First-principles data

Within r2SCAN, Sr₄Pd₃Zn (Pmm2, #25) is found to have a CIELAB lightness of 76, a CIE 1976 a* coordinate of -1, a b* of 8 and a C*ab of 8. Pd8InSi2 (C2/m) was studied in r2SCAN, where its CIELAB lightness equals 80, its CIE 1976 a* coordinate equals 1, its b* equals 7 and its C*ab equals 8.